First-principles data

CoSi (cobalt monosilicide) (#198), nickel-for-silicon substitution by RPBE (remark: not checked against measurements; it's magnetic in only some functionals) => formation energy relative to that of Ni's most stable site (extreme Co-rich limit, where a native defect costs no energy) 0.00 eV, formation energy relative to that of Ni's most stable site (extreme Si-rich limit, where a native defect costs no energy) 3.08 eV, formation energy relative to that of Ni's most stable site (chemical potentials midway between their two extremes) 1.35 eV
3R-MoS2 (R3m), interstitial Ta, in the growth that favours it most, with chemical potentials relative to the elements of -0.97 eV for Ta by r2SCAN+rVV10 with HSE06 band edges (remark: a lower state may be missing; not checked against measurements) => formation energy with Fermi level at valence band top (charge +2) 2.30 eV, formation energy with Fermi level at valence band top (charge +1) 2.94 eV, formation energy with Fermi level at valence band top (charge 0) 4.22 eV, formation energy with Fermi level in mid gap 3.65 eV
tellurobismuthite (bismuth(III) telluride), carbon interstitial by DD-RSH-CAM (remark: a lower state may be missing; spin-orbit coupling matters here, and is left out; a charge may not be stable; this method missed its lab check) => transition level above valence band (+4/+2) 0.05 eV, transition level below conduction band (+4/+2) 0.65 eV, transition level above valence band (+2/-2) 0.27 eV, transition level below conduction band (+2/-2) 0.42 eV
clean Ru(0001), reaction Ru(tmm)(CO)3 → C7H5O3Ru* + H* (by C-H scission; Ru(tmm)(CO)3 = tricarbonyl(trimethylenemethane)ruthenium) at a full inhibitor layer of thiophene (bound by thiophene → C4H4S*; 2.5 per nm²), less one molecule per cell,, cell footprint 1.57 nm² by optB88-vdW//r2SCAN+rVV10 (remark: not checked against measurements; the top may be a constrained point on the way into the layer) => transition-state energy (relative to the separated reactants) -0.35 eV, shift of the transition-state energy by the inhibitor (inhibited less uninhibited surface, each at its best site) 2.38 eV
gaseous MoClBr4, name: tetrabromochloromolybdenum by ωB97M-V without VV10//ωB97X-D3(BJ) (remark: not checked against measurements) => mean static electronic polarizability 22.8 Å³
substitutional B at the Zr site 4.6 Å below the Si-terminated ZrSi$_{2}$(021) surface, axes c < a < b, B relaxes off the site by rev-vdW-DF2 (remark: a host atom moved far off its site; metastable, as the impurity lies lower away from the site) => height of B above the clean surface's top atoms -4.07 Å, displacement of B from the lattice site 1.16 Å, distance from B to the nearest Si 1.98 Å, Bader charge of B -1.52 e, largest displacement of a host atom 1.28 Å
reaction SiH3SiH2* → SiH3* + SiH2* on Si/Ti-terminated C54-TiSi2(131) (axes a < b < c) by optB88-vdW//rev-vdW-DF2 (remark: the same calculation in rev-vdW-DF2 missed its lab check; an adsorbate has partly split) => activation barrier from the adsorbed reactant 0.07 eV
gaseous TiCl3(OEt)⁺, doublet, cation of: trichloro(ethoxo)titanium by ωB97X-D3(BJ) (remark: the ion is at best metastable) => Hirshfeld charge on the Ti atom 0.56 e, least positive Hirshfeld charge on one Cl atom -0.01 e, most positive Hirshfeld charge on one Cl atom 0.00 e, Hirshfeld charge on the ethoxo ligand 0.45 e, Hirshfeld spin population on the Ti atom -0.01, lowest Hirshfeld spin population on one Cl atom 0.00
hydroxylated α-Al2O3(0001), with 15.3 bridging OH per nm², surface O atom (bonded to 2 Al, and to Al of the adsorbate; accepting an H bond from O; level with the adsorbate-free surface's top heavy atom) beside the adsorbed product of the step O-AlMe2* + O3 → O-AlMe(OOOMe)* (earlier: AlMe3 monomer binds at O-H and loses Me as CH4), coverage 0.73 per nm² by r2SCAN+rVV10 (remark: the product may have lower forms) => shortest bond length O-Al 1.79 Å, longest bond length O-Al 1.91 Å, bond length O-Al (to the adsorbate) 1.77 Å, hydrogen-bond length from H to its acceptor (accepted from O) 2.16 Å
Ir(111)-(2×2) with 0.25 ML of O in fcc sites, W atom (bonded to 6 F, and to O of the surface) of intact adsorbed WF6, coverage 0.98 × 10¹⁴ cm⁻² by r2SCAN ΔSCF on r2SCAN+rVV10 geometries (remark: not checked against measurements; partly dissociated, with a bond stretched by over 18%; a bond of the surface opens; less sure for a transition metal in a compound) => core-level W 4f7/2 binding-energy shift (relative to W bonded to 6 F in gaseous WF6, after adding the adsorbate-free surface's work function) -5.32 eV, initial-state part of the W 4f7/2 shift (relative to W bonded to 6 F in gaseous WF6, after adding the adsorbate-free surface's work function) -2.11 eV, final-state (screening) part of the W 4f7/2 shift (relative to W bonded to 6 F in gaseous WF6, after adding the adsorbate-free surface's work function) -3.21 eV
a-In–Ga–Zn–O with cation ratio In:Ga:Zn = 4:2:3, H atom (neighbours In at 1.89 Å (which has 4 O), In at 1.90 Å (5 O); nearest O at 2.60 and 2.81 Å) at an O vacancy holding one H (charge +1; as H on metal; the missing O was bonded to 3 In and 1 Zn; nearest metals In at 2.1 Å, In at 2.3 Å, Zn at 2.4 Å, In at 2.7 Å and Zn at 3.1 Å) by HSE06 on r2SCAN geometries (remark: such values missed their lab check, which had only other elements; a learned potential made the glass) => quadrupole coupling C_Q of ²H 0.070 MHz, field-gradient asymmetry η 0.10
C-type scandia, oxygen vacancy, most favourable atomic arrangement for each defect charge by r2SCAN meta-GGA (remark: not checked against measurements) => lowest principal value of the elastic dipole (positive if it expands the crystal) (charge +2, Fermi level at the valence band top) 1.0 eV, middle principal value of the elastic dipole (positive if it expands the crystal) (charge +2, Fermi level at the valence band top) 3.6 eV, highest principal value of the elastic dipole (positive if it expands the crystal) (charge +2, Fermi level at the valence band top) 6.3 eV
gaseous IrCl3, name: iridium trichloride by CCSD(T)//ωB97X-D3(BJ) (remark: not checked against measurements) => vertical ionization energy 9.77 eV, vertical electron affinity 3.21 eV
monoclinic HfO2 (P21/c), Al on Hf's site next to interstitial H, net spin 1 μB at charge +1 and 0 μB at charge 0 by HISS (remark: the same atoms are lower as another defect; such values missed their lab check) => emission width at 0 K (electron capture at charge +1) 0.57 eV
Mo at the Σ = 9 (221)[1$\bar{1}$0] symmetric tilt grain boundary in fcc Cu, replacing Cu, 2.61 solute atoms per nm² by LDA + Landauer transport (remark: the same calculation in r2SCAN missed its lab check on pure metals' clean boundaries; what a magnetic solute adds depends strongly on the functional; the functionals differ on the solute's moment; may not be converged; its magnetic state is unsure) => specific resistance added to the clean boundary's 0.76 fΩ m², specific resistance 1.00 fΩ m², mean electron reflection probability 53.4 %, Landauer conductance per area 0.5322 ×10¹⁵ S/m²
gaseous TaCl(OH)⁺, triplet, cation of: chloro(hydroxo)tantalum by r2SCAN-D4//ωB97X-D3(BJ) (remark: the singlet is spin-contaminated, so the true gap is probably about twice this) => electronic energy of the singlet relative to the triplet 0.15 eV
InGaZnO4 (P2/m), Hf on In's site next to a vacancy of Ga, Ga and Zn ordered in rows, charge -1, spin 1/2, on the In site with 6 O at a mean 2.19 Å, about C1 symmetry, nucleus: O with 2 Ga at 1.90 to 1.91 Å and 1 Zn at 1.99 Å, 2.61 Å from the atom with the most spin by r2SCAN on HSE06 geometries => quadrupole coupling eQVzz/h of ¹⁷O 4.78 MHz, net spin on the atom (in its Voronoi cell) 0.036 electrons
gas-phase ion-pair formation e⁻ + La(OMe)3 → La(OMe)2⁺ + OCH3⁻ + e⁻ by r2SCAN-D4//ωB97X-D3(BJ) (remark: not checked against measurements) => thermochemical threshold energy at 0 K 7.76 eV
amorphous Si3N4 with 4.3 NH2 and 4.3 NH per nm², reaction NH2* + OctSH → C8H17S* + NH3 (OctSH = 1-octanethiol), 2.33 nm² cell by optB88-vdW//r2SCAN+rVV10 (remark: not checked against measurements; its edge-sharing tetrahedra may be unusually reactive; one patch of a glass that a learned potential made; the slab has a lower form) => reaction energy (from the separated reactants to the adsorbed products) -1.17 eV, reaction energy (from the separated reactants to the separated products) -0.61 eV, desorption energy of the gaseous product 0.55 eV
α-cristobalite SiO$_{2}$(101) terminated by 4.9 non-geminal single silanol groups per nm², reaction O-Si(SiCl3)Cl2* + H2O → O-Si(SiCl3)Cl(OH)* + HCl (co-reactant's ligand exchange; following O-H* + Si2Cl6 → O-Si(SiCl3)Cl2* + HCl; the grafted Si is bonded to one O of the surface; SiCl3 = trichlorosilyl), cell cross-section 1.63 nm² parallel to the surface by transition-state theory on ωB97M-V//r2SCAN+rVV10 (remark: r2SCAN+rVV10 missed its lab check on barriers) => log10 of the rate of crossing the barrier in s⁻¹ (from the gas at 1 Torr, per free site, 100 °C) 1.9, log10 of the rate of crossing the barrier in s⁻¹ (from the gas at 1 Torr, per free site, 200 °C) 1.9, log10 of the rate of crossing the barrier in s⁻¹ (from the gas at 1 Torr, per free site, 300 °C) 2.0, log10 of the rate of crossing the barrier in s⁻¹ (from the gas at 1 Torr, per free site, 400 °C) 2.0, log10 of the rate constant of crossing the barrier in s⁻¹ (from the adsorbed state, 100 °C) 5.0, log10 of the rate constant of crossing the barrier in s⁻¹ (from the adsorbed state, 200 °C) 6.5
Ca and Si co-doped wurtzite Al$_{0.67}$Sc$_{0.33}$N (8.33% and 8.33% of cation sites, respectively), no applied stress, one SQS realization with cell contents Al$_{24}$Sc$_{16}$Si$_{4}$Ca$_{4}$N$_{48}$ by r2SCAN meta-GGA (remark: the same calculation in r2SCAN+rVV10 missed its lab check) => electromechanical coupling kt² 18.0 %
Pt(111) with 3.7 Br per nm² on its terrace, etch step *PtBr + *Br → PtBr2(g) (the Pt is an adatom, and takes Br from the terrace), 1.07 nm² cell by RPBE//r2SCAN+rVV10 (remark: not checked against measurements; its electronic state is in doubt) => reaction energy (to the adsorbed product in its lowest form found) -0.44 eV
a-InGaO (In:Ga = 1:1), O atom (neighbours Ga at 1.84 Å (which has 4 O), In at 2.08 Å (6 O), In at 2.10 Å (5 O); 2.47 Å from the defect) at an O vacancy (charge 0; the missing O was bonded to 3 In and 1 Ga; nearest metals Ga at 1.7 Å, In at 2.0 Å, In at 2.5 Å, In at 2.7 Å and In at 3.2 Å), broadening = 1 eV, energy calibrated to expt. ZnO peak by r2SCAN with half a core hole (remark: such values missed their lab check; a learned potential made the glass; it may ionize in a larger cell) => onset of the O K-edge absorption (where the cross-section reaches 0.25 Mb) 531.70 eV, centroid of the O K-edge absorption (over 528 to 548 eV) 538.58 eV, peak energy of the O K-edge absorption (1st of 2 peaks) 533.2 eV, peak energy of the O K-edge absorption (2nd of 2 peaks) 538.1 eV
CoCp(CO)2 adsorbed on 4H-SiC(0001), with one OH on each top Si atom, not dissociated, surface concentration 1.02E14 cm-2 by r2SCAN+rVV10 (remark: an idealized termination) => deformation energy of the surface 0.04 eV, deformation energy of the adsorbate 0.00 eV, interaction energy of the deformed adsorbate and surface -0.62 eV, nonlocal dispersion term of the adsorption energy -0.39 eV
perovskite-type BaSnO$_{3}$, (001) film at +3% biaxial strain, space group Fmmm, pseudocubic axes a ≤ b by PBEsol on r2SCAN+rVV10 geometries (remark: this method missed its lab check; its symmetry isn't settled) => optical permittivity along a 5.43, optical permittivity along b 5.40, optical permittivity along c 5.27
gas-phase dissociative ionization e⁻ + WCpH2 → WCpH⁺ + H + 2 e⁻ by ωB97M-V//ωB97X-D3(BJ) (remark: not checked against measurements; a ground state's spin is unsure) => thermochemical threshold energy at 0 K 9.42 eV
breaking of the Si–N bond by an aqueous OH⁻ ion in a Si(OSiH$_{3}$)$_{2}$(OH)-NHSiH$_{3}$ cluster representing silicon oxynitride, 3 added explicit waters, c(etchant) = 1 mol/L, along the associative path by ωB97M-V/C-PCM//B3LYP-D4 (remark: this method missed its lab check) => Gibbs energy of the reactant complex relative to the separated reactants (25 °C) -8.8 kJ/mol, Gibbs energy of the first transition state relative to the separated reactants (Si-O forms and H transfer, 25 °C) 33.1 kJ/mol, Gibbs energy of the first intermediate relative to the separated reactants (adduct, 25 °C) -7.6 kJ/mol, Gibbs energy of the second transition state relative to the separated reactants (H transfer, 25 °C) 34.8 kJ/mol, Gibbs energy of the second intermediate relative to the separated reactants (adduct, 25 °C) 29.0 kJ/mol, Gibbs energy of the product complex relative to the separated reactants (25 °C) -44.5 kJ/mol
a-In–Ga–Zn–O with cation ratio In:Ga:Zn = 1:3:2, O atom (neighbours Zn at 1.99 Å (which has 5 O), Zn at 2.00 Å (4 O), Zn at 2.05 Å (4 O), In at 2.19 Å (5 O); 3.87 Å from the defect) at an O vacancy holding one H (charge 0; as H on metal; the missing O was bonded to 1 In and 3 Ga; nearest metals Ga at 1.7 Å, In at 2.2 Å, Ga at 2.3 Å, Ga at 2.4 Å and Ga at 3.0 Å) by r2SCAN meta-GGA (remark: not checked against measurements; a learned potential made the glass; this form is never the stable one in HSE06) => isotropic ¹⁷O hyperfine coupling -25.8 MHz, principal ¹⁷O hyperfine value (smallest in size) -18.2 MHz, principal ¹⁷O hyperfine value (middle in size) -18.2 MHz, principal ¹⁷O hyperfine value (largest in size) -41.0 MHz
the gas-phase reaction Hf(CH3O)3Cp + Si(NH2)4 → Hf(NHSi(NH2)3)(CH3O)3 + CpH, second reactant: a molecular model of an amino group; surface modeled: silicon nitride by transition-state theory with Eckart tunneling on PW6B95-D3(BJ)//ωB97X-D3(BJ) (remark: not checked against measurements; another of the model's groups binds in the highest saddle, which may lie too low) => log10 of the rate constant in cm³ molecule⁻¹ s⁻¹ (100 °C, high-pressure limit) -24.1, log10 of the rate constant in cm³ molecule⁻¹ s⁻¹ (200 °C, high-pressure limit) -22.5, log10 of the rate constant in cm³ molecule⁻¹ s⁻¹ (300 °C, high-pressure limit) -21.4, log10 of the rate constant in cm³ molecule⁻¹ s⁻¹ (400 °C, high-pressure limit) -20.5
gaseous bis(1-dimethylamino-2-propoxo)nickel (Ni(dmap)2), Ni atom (bonded to 2 O and 2 N), isolated-molecule calculation by r2SCAN ΔSCF on r2SCAN+rVV10 geometries (remark: its lab check passed, but lacked some of these elements; functionals disagree widely; less sure for a transition metal in a compound) => core-level Ni 2p3/2 binding-energy shift (relative to Ni bonded to 4 C in gaseous Ni(CO)4) -2.78 eV, initial-state part of the Ni 2p3/2 shift (relative to Ni bonded to 4 C in gaseous Ni(CO)4) -3.62 eV, final-state (screening) part of the Ni 2p3/2 shift (relative to Ni bonded to 4 C in gaseous Ni(CO)4) 0.84 eV
SiO$_{2}$ on the (0001) and (000-1) surfaces of 4H-SiC, Si atom (bonded to 3 O at 1.61 to 1.62 Å and 1 C at 1.88 Å; 1.2 Å into the amorphous SiO2 from the interface at the C face (000-1) of 4H-SiC) in a stack by HSE06 ΔSCF (remark: atoms' shifts narrowly missed their lab check; one small model of the interface; the frozen core made Si's shifts 12% too large in test molecules; includes this model's interface dipole) => core-level Si 2p binding-energy shift (relative to the mean line inside the 4H-SiC) 1.75 eV
gas-phase dissociative ionization e⁻ + V(iPr)Cl3 → V(iPr)Cl2 + Cl⁺ + 2 e⁻ by r2SCAN-D4//ωB97X-D3(BJ) (remark: not checked against measurements) => thermochemical threshold energy at 0 K 16.77 eV